First-principles data

When an In atom (with a share of the trapped electrons; neighbours O at 2.12, 2.34, 2.34, 2.40 and 2.43 Å; nearest metal In at 2.93 Å; 4.24 Å from the defect) at interstitial H (charge -1; as a hydroxyl; nearest metals Ga at 2.5 Å, In at 2.6 Å, Ga at 2.8 Å, In at 3.2 Å and In at 3.3 Å) in amorphous indium gallium oxide with an atomic In:Ga ratio of 1:1 is calculated with HSE06 ΔSCF on r2SCAN geometries (remark: not checked against measurements; a learned potential made the glass; metals trap two of the electrons, and in HSE06 such forms are almost never as stable as charge +1; without the cell's charged background, about 0.2 eV higher per unit of positive charge), the In 3d core-level shift (CLS) from the mean In binding energy in the pristine film is -0.38 eV. We ran optB88-vdW//r2SCAN+rVV10 on the reaction [C2H3O2]* + Ru(EtCp)2 → EtCp* + [C2H3O2]Ru(EtCp) (Ru(EtCp)2 = bis(ethylcyclopentadienyl)ruthenium) at a full inhibitor layer of acetic acid (bound by AcOH + OH* → C2H3O2* + H2O; 3.4 per nm²), less one molecule per cell, on OH-terminated amorphous SiO2 (4.1 OH nm⁻²) (1.45 nm² cell) (remark: not checked against measurements; from a constrained structure, not a true saddle; one patch of a glass that a learned potential made; the slab has a lower form) and found that its saddle-point energy relative to the isolated reactants is 1.79 eV and its activation energy Ea referenced to the adsorbed state is 2.82 eV.